Calculated properties

Formula & Space group & Functional & Volume per atom [Å³/atom] \\
\hline
krypton & Pm-3n, no. 223 & HSE06+D3 & 58.3 \\
C4 Si1 Ta2 Ti1 & P2/m, no. 10 & r²SCAN+D3(BJ)+SOC & 10.1 \\
Cd3ZnSTe3 & P3m1 & r²SCAN+SOC & 31.0 \\
C4 Si1 Ti2 V1 & P3m1, no. 156 & PBEsol & 11.7 \\